PBEsol gives Zn$_{7}$MgS$_{6}$O$_{2}$ [P3m1] an average volume per atom of 17 Å³ per atom.
rVV10 gives GaBr$_{2}$I [P-1] (at a pressure of 2 GPa) a lowest ω$_{opt}$(Γ) (< 0 if imaginary) of 37.62 cm⁻¹.
SG4 gives CsAlBiH [P3m1] a formation energy of -0.2 eV per atom.
PBEsol predicts that Ag$_{3}$AuLa$_{2}$ [Pmm2] has an average volume per atom of 24 Å³ per atom.
r2SCAN gives Li$_{2}$Au$_{2}$YCa [Cm] an Y–neighbour distance averaged over the 12 closest atoms of 3.216 Å.
LDA gives delafossite CuYO$_{2}$ [R-3m] a theoretical band gap E$_{g}$ of 2.6 eV. As measured, CuYO2 (phase not stated) has an optical gap of 3.5 eV.
PBEsol gives InAl5As4P2 [P3m1] a bulk modulus of 73 GPa.
rVV10+SOC predicts that Zr$_{3}$S$_{2}$Se$_{4}$ [P-3m1] (under biaxial strain of +2% in the (0001) plane, other dimensions fixed) has a theoretical band gap E$_{g}$ of 0.4 eV.
PBEsol predicts that Ag$_{4}$Rh [I4/m] has a density of electronic states g(E) within roughly 0.4 eV on either side of the Fermi level of 0.633 states/eV per atom, a Hill-averaged shear modulus G$_{H}$ of 45.59 GPa, an E$_{VRH}$ of 123.6 GPa, a C$_{11}$ of 194.4 GPa, a C$_{12}$ of 110.9 GPa and a C$_{13}$ of 124.7 GPa.
LDA predicts that lithium stannate [Cmmm] (-1.2% uniaxial deformation along [100]) has an E$_{strain}$ of 1.256 meV atom⁻¹ and a σ (uniaxial, tension positive) of -3.306 GPa.
PBEsol predicts that Zn2HgTe3 [I212121] has an average volume per atom of 27 Å³ per atom.
r2SCAN predicts that Sc3In2GaN6 [P-3m1] has an average volume per atom of 11 Å³ per atom.